Calculated properties

Crystal  System  Theory  Remark  Result
H2O2 + Ge(OH)(GeH3)(SiH3)2 reaction yielding H2O + Ge(OH)(GeH3)(SiH3)(OSiH3) in water  1 molar in pure water, molecules treated as undissociated, explicit solvent omitted  r²SCAN-D4/SMD//B3LYP-D4  checked against only a few measurements  change in Gibbs energy on reaction at 25 °C -433.5 kJ mol⁻¹
gaseous AsMe2(iPr)  -  PBE0-D3(BJ)  -  dipole moment of the molecule, μ 1.06 D; E(HOMO) -6.43 eV; calculated HOMO–LUMO gap 6.27 eV; ZPE 440.1 kJ mol⁻¹; standard absolute molar entropy, 298 K 398 J/(mol K); harmonic vibrational frequency of the most intense IR band 3033 cm⁻¹
gas-phase dissociative electron attachment e⁻ + AlMe2 → AlMe + CH3⁻  -  PBE0-D3(BJ)//ωB97X-D3(BJ)  not checked against measurements  thermochemical threshold at 0 K 2.05 eV
CO2* → CO* + O* on N/Ti-terminated TiN(100)  -  harmonic transition-state theory on RPBE//rev-vdW-DF2  -  base-10 logarithm of the forward reaction rate constant in s⁻¹ at 200 °C 11.5; base-10 logarithm of the forward reaction rate constant in s⁻¹ at 300 °C 12.0; base-10 logarithm of the forward reaction rate constant in s⁻¹ at 400 °C 12.3; base-10 logarithm of the per-site reverse rate constant in s⁻¹ at 300 °C and unit coverages 6.8; log10 of the reactive sticking coefficient at 300 °C -4.8
defect complex of an oxygen vacancy and an added nitrogen atom near the a-Al2O3/a-InGaZn4O7 heterointerface  0.4 Å from interface 2 on the amorphous Al2O3 side  HSE06  one site in one model; not checked against measurements  detachment energy of nitrogen as a free atom, with the charge state staying at +1 4.47 eV; detachment energy of nitrogen as a free atom, with the charge state staying at 0 5.15 eV
vacancy on an inner site of S in free-standing monolayer TiS3  -  HSE06  the same atoms are lower as another defect; such sites, shapes and spins missed their lab check  net magnetic moment from spin at q = +2 0.0 Bohr magnetons; net magnetic moment from spin at q = +1 1 Bohr magnetons
bare Co(0001) surface  H2 adsorbed, 0.84 nm² surface unit cell  r²SCAN+rVV10  -  molecular adsorption energy (negative if bound) -0.34 eV
tungsten substituting for gallium together with added hydrogen near the amorphous HfO2/amorphous InGaZnO4 interface  2.8 Å from interface 1 on the amorphous InGaZnO4 side  HISS  one site in one model; includes a wider rearrangement of the stack; an unsure charge correction; not checked against measurements  defect passivation energy, H2 molecule reference, mid-gap Fermi level of amorphous InGaZnO4 (negative = energy released) -2.94 eV
first transition state in the aqueous cleavage of the Ti-N bond of TiF3-NH2 (a cluster model of the oxidised surface of a nitride of Ti) by HF with H3O⁺  3 further explicit waters, etchant at 1 mol/L, its parts already together, a path on which the metal first binds the new group; at this point: Ti-F forms and H transfer  B3LYP-D4/C-PCM  -  internuclear distance of the scissile Ti–N bond to the leaving group 2.171 Å; imag. freq. (abs. value) 88 cm⁻¹; internuclear distance of the nascent Ti–F bond 2.927 Å; angle of the bond being formed to the leaving-group bond 71 deg
In-Ga-Zn oxide (amorphous, 4:1:1 metal atomic ratio)  O atom (of a hydroxyl; neighbours Zn at 2.05 Å (which has 4 O), In at 2.16 Å (6 O), In at 2.16 Å (6 O); H at 1.015 Å; 1.01 Å from the defect) at interstitial H (charge +1; as a hydroxyl; nearest metals Zn at 2.2 Å, Zn at 2.3 Å, In at 2.7 Å, In at 2.7 Å and In at 2.8 Å)  r²SCAN ΔSCF  a learned potential made the glass; includes a lasting rearrangement of the glass; without the cell's charged background, about 0.2 eV higher per unit of positive charge  core-electron binding energy shift ΔCEBE of O 1s from the O mean in the defect-free film 1.22 eV
symmetric tilt grain boundary on the (1 1 10) plane about the [1-10] axis in MoSi2 (C11b structure)  -  RPBE  not checked against measurements  separation energy 2.54 J/m²
non-crystalline Si3N4 with 4.3 surface NH2 and 4.3 surface NH per square nanometer  reaction N-[C3H7Cl2Si]* + HfCl4 → N-HfCl3* + [C3H7Cl2Si]Cl at a full inhibitor layer of trichloro(propyl)silane (bound by Si(nPr)Cl3 + H* → SiC3H7Cl2* + HCl; 2.6 per nm²), A = 1.16 nm², P = 10 Pa  transition-state theory on r²SCAN+rVV10  not checked against measurements; a higher saddle may lie on the way; its edge-sharing tetrahedra may be unusually reactive; one patch of a glass that a learned potential made; the slab has a lower form; with estimated vibrations  base-10 logarithm of the Arrhenius A factor for reaction from the adsorbed precursor state in s⁻¹ at 250 °C 13.1; log k (base 10, k in s⁻¹) for the surface reaction from the adsorbed state at 250 °C -16.2